Computed values

| formula | space group | case | method | result |
|---|---|---|---|---|
| CaV0.875Zr0.125O3 | Pnma | random alloy | r2SCAN+U | formation energy from the elements -3.02 eV per atom |
| ytterbium magnesium antimonide YbMg2Sb2 | P-3m1 | (10-11) face, outermost layer Mg, subsurface Sb | r2SCAN+rVV10 | out-of-plane displacement of outer magnesium atoms (positive away from the slab centre) -0.30 Å |
| K3Al2As3 | P21/m | As vacancy, site 2e at 0.67 0.25 0.26 | r2SCAN+rVV10 with HSE06 band edges | photoluminescence linewidth at 300 K for recombination of a valence-band hole with the defect in charge state 0 0.35 eV |
| scandium magnesium oxide Sc9Mg3O2 | P-3m1 | (10-10) face, outermost layer ScMg, subsurface 2 Sc and, on the other side, outermost layer 2 Sc, subsurface ScMgO, 2 Sc and ScMgO | DFT-r2SCAN | average surface formation energy 1.35 J m-2; average tensile surface stress (τ11 + τ22)/2 0.6 N/m |
| CdSbS2Cl | Pnma | Te substituting for Sb (TeSb) | r2SCAN with HSE06 band edges | ZPL energy for hole capture by the 0 charge state 1.57 eV; relaxation energy E_rel (hole capture, initial charge 0) 0.79 eV; average phonon energy for hole capture in charge state 0 19 meV; Huang–Rhys factor S (lower bound, hole capture, q = 0) 42.4; classical NMP hole-capture barrier (initial charge state 0) 0.19 eV; Eem (radiative h⁺ capture, initial charge 0) 0.78 eV |
| Sn3GeTe4 | P4/mmm | - | r2SCAN+rVV10 | formation energy from the elements -0.20 eV per atom |
| C11H9CeN2O7 | P-1 | - | DFT-HSE06 | calculated monolayer bandgap Eg 3.18 eV |
| NiSnTeO6(10-10) surface | P-31c | outermost layer NiO2 (out of NiTeO4), subsurface TeO2 (out of NiTeO4) and Sn2O4 | r2SCAN+U | out-of-plane displacement of outer oxygen atoms (positive away from the slab centre) -0.06 Å; out-of-plane displacement of outer nickel atoms (positive away from the slab centre) -0.16 Å |